Calculated properties

formula; system; theory; remark; result
amorphous SiO2 with 4.1 OH per nm²; reaction O-H* + SiHCl3 → O-SiHCl2* + HCl, 1.45 nm² cell, gas at 10 Pa; transition-state theory on r2SCAN+rVV10; "this method missed its lab check on sticking probabilities; a lower path may exist; one patch of a glass that a learned potential made; the adsorbed and transition states count from slightly different forms of the surface; the reference surface relaxed to a lower form; the slab has a lower form"; lg(r_net / s⁻¹) per site, competing pathways excluded, T = 150 °C -4.1
clean Cu(111); dicobalt hexacarbonyl tert-butylacetylene adsorbed, 1.48 nm² cell; rev-vdW-DF2//r2SCAN+rVV10; "this method missed its lab check on desorption; a lower, reacted state exists; the adsorbed molecule has a nearly broken bond"; ΔE_ads for the molecularly adsorbed state (negative = stable) -0.77 eV
a-HfO2 slab with 6.7 surface OH per nm²; "reaction [C2H4S2]H* + HfCl4 → [C2H4S2]HfCl3* + HCl at a full inhibitor layer of 1,2-ethanedithiol (bound by ethanedithiol + OH* → C2H5S2* + H2O; 3.3 per nm²), less one molecule per cell,, 1.19 nm² cell"; rev-vdW-DF2//r2SCAN+rVV10; "not checked against measurements; one patch of a glass that a learned potential made"; "apparent activation energy relative to the separated reactants -0.06 eV; barrier height measured from the adsorbed state 1.01 eV; reaction energy before product desorption, relative to the separated reactants -0.58 eV; overall reaction energy, separated reactants to separated products -0.01 eV"
amorphous MoO3 with 4.1 OH per nm² (a model of molybdenum's native oxide), carrying the product of O-H* + Ru(acac)2(CO)2 → O-Ru(acac)(CO)2* + Hacac; reaction Ru(acac)(CO)2* + H2 → RuH(CO)2* + Hacac, 1.46 nm² cell; optB88-vdW//r2SCAN+rVV10; "not checked against measurements; one patch of a glass that a learned potential made; the precursor's own reaction is doubtful"; "reaction energy before product desorption, relative to the separated reactants -0.18 eV; overall reaction energy, separated reactants to separated products 1.12 eV; product desorption energy 1.30 eV"
clean (100)-oriented TiN surface; "diethylzinc adsorbed on a full inhibitor layer of butanethiol (bound by BuSH → C4H9S* + ½ H2; 5.6 per nm²), 1.78 nm² cell"; optB88-vdW//r2SCAN+rVV10; "not checked against measurements; its electronic state is in doubt; the reference layer relaxed to a lower form"; ΔE_ads for the molecularly adsorbed state (negative = stable) -0.48 eV
a-Al2O3 slab with 7.2 surface OH per nm²; "diethylzinc adsorbed on a full inhibitor layer of (dimethylamino)trimethylsilane (bound by SiMe3(NMe2) + H* → SiC3H9* + C2H7N; 2.7 per nm²), less one molecule per cell,, 1.11 nm² cell"; transition-state theory on rev-vdW-DF2//r2SCAN+rVV10; "not checked against measurements; one patch of a glass that a learned potential made; the slab has a lower form; with estimated vibrations"; "Arrhenius activation energy of molecular desorption at 250 °C 0.96 eV; log10(k_des/s⁻¹) for molecular desorption at 150 °C 7.3; log10(k_des/s⁻¹) for molecular desorption at 250 °C 9.5; log10(k_des/s⁻¹) for molecular desorption at 350 °C 10.9"
clean Ru(0001); "reaction Ru(tmm)(CO)3 → Ru(tmm)(CO)2* + CO* (Ru(tmm)(CO)3 = tricarbonyl(trimethylenemethane)ruthenium) at a full inhibitor layer of p-toluidine (bound by toluidine → C7H8N* + ½ H2; 1.9 per nm²), 1.57 nm² cell, gas at 10 Pa"; transition-state theory on r2SCAN+rVV10; "not checked against measurements; from a constrained structure, not a true saddle; the inhibitors move aside, over an unknown barrier; the top may be a constrained point on the way into the layer; with estimated vibrations"; "log10 of the forward prefactor in s⁻¹ at 250 °C, with the adsorbed state as the initial state 12.1; log10 of the rate constant from the adsorbed state in s⁻¹ at 250 °C -1.2"
clean W(110); "H2O adsorbed on a full inhibitor layer of CF3COOH (bound by CF3COOH → C2OF3* + O* + ½ H2; 3.4 per nm²), 1.48 nm² cell"; RPBE//r2SCAN+rVV10; r2SCAN+rVV10 missed its lab check on layers' densities and losses; ΔE_ads for the molecularly adsorbed state (negative = stable) -0.18 eV